Task: estimate the r2SCAN shifted to the HSE06 gap result for AgBiOS in No. 54.
Answer: index of refraction along a at a wavelength of 589 nm 3.29, b-axis refractive index at 589 nm 3.14 and n (E ∥ c, λ = 589 nm) 3.33